Computed values

1. Zr10IrSb5 (space group #5), Ta at the Zr position (site 4 of 6), 1 in every 20 substituted: DFT-PBEsol substitution energy 1.26 eV
2. Sr2Y2Au2Se3S3 (space group #6): DFT-r2SCAN (remark: doubtful) hole mass (harmonic mean over directions) 0.721 m_e
3. Na2TiTeO6 (space group R-3), (11-20) surface, 8.1 Å film: DFT (LDA) electron affinity 4.96 eV
4. Pt3In7 (space group Im-3m), V substituting for In (4-fold site), 1 in 28: HSE12s density of states within about 0.4 eV of the Fermi level 0.233 states/eV per atom, spin polarisation near the Fermi level 2.78 %, largest spin moment on one atom 2.768 μB
5. (110) Ag2HgGeS2Te2 surface (space group #42), 9.0 Å thick: DFT-HSE06 (remark: doubtful: the cells may differ in a second way, such as a distortion that only some of them made, so their differences needn't come from the stated change) electron affinity 3.83 eV
6. Sr4Ca2Pt3Li3 (space group #1): DFT-PBEsol density of states within about 0.4 eV of the Fermi level 0.564 states/eV per atom, energy of mixing from Sr2PtLi and Ca2PtLi in the R3m structure 0.945 meV/atom
7. (010) YScInN3 surface (space group #59), 4.7 Å thick: DFT-r2SCAN electron affinity 2.13 eV
8. Bi2SnO5 (space group #36): DFT-HSE06 onset of strong absorption (10 per μm) 4.192 eV, reflectance at 589 nm 14.76 %, refractive index at 589 nm 2.247, extinction coefficient at 589 nm 0.000, refractive index at 193 nm 2.192, extinction coefficient at 193 nm 1.161
9. SrWO4 (space group C2/c), Rh substituting for W, 1 in 4: DFT-PBEsol (remark: doubtful: it relaxed to a cell whose proportions differ from the given one's by over 8%) net spin moment of the cell 1 μB, largest spin moment on one atom 0.359 μB
10. (10-10) Sc2ZnAl3 surface (space group #194), 9.2 Å thick: SG4 work function 3.58 eV
11. MnFeZnAl (space group Pmmm): PBEsol+DMFT largest lasting moment of a d shell in the paramagnet 2.932 μB, largest instantaneous moment of a d shell 3.212 μB
12. Pb6TeSe3Br4 (space group #1): DFT-PBEsol electron effective mass 0.27 m_e
13. ordered AlP0.5As0.5 (space group #29): PET-OMat-S (machine-learned potential) (remark: without LO-TO splitting) highest zone-center phonon 407 cm-1
14. Ba5Au2Ga (space group I4/mcm), neutral Ba vacancy (8-fold site), 32-atom cell, from the pure elements: BEEF-vdW (remark: doubtful: it includes the strain energy of another functional's geometry) formation energy 0.96 eV
15. (100) CsHg2GaSe4 surface (space group #23), 13.3 Å thick: MS0 ionization potential 5.54 eV
16. (11-20) Sc4RhAu2Ag surface (space group #166), 9.4 Å thick: HSE03 (remark: doubtful: it includes the strain energy of another functional's geometry) surface energy 1.20 J/m2
17. (101) Nb5Mo4Cu surface (space group #123), 9.4 Å thick: DFT-HSE06 theoretical band gap 0.00 eV
18. RbCaSb, thin (100)-oriented layer, ca. 11 Å thick, outermost calcium exchanged for barium: DFT-PBEsol ionization potential 2.52 eV
19. (100) CdZn4SeTe4 surface (space group #44), 4.3 Å thick: DFT-HSE06 theoretical band gap 3.12 eV
20. CuAlSTe (space group #9): DFT-PBEsol formation energy -0.53 eV/atom
21. (10-10) rhombohedral BaBiO3 surface, 7.1 Å thick: DFT-r2SCAN ionization potential 5.21 eV
22. SrTl (space group Pm-3m), (110) surface, 17.0 Å film: DFT-r2SCAN mean distance to the nearest neighbour 3.458 Å, distance between the film's outermost nuclei 14.58 Å, shortest distance between two atoms 3.418 Å
23. CoNiSi (space group Pnma), (110) surface, 8.8 Å film: DFT-r2SCAN magnetic moment 0.47 μB/atom
24. ZrMo2ReS8 (space group #25), Fe at the Mo position (site 2 of 2), 1 in every 4 substituted: rVV10 substitution energy 1.27 eV